First-principles data

| Crystal | Symmetry | Functional | Cell volume per atom [Å3/atom] |
|---|---|---|---|
| YNi4Ga2Al | R-3m | r2SCAN | 14.2 |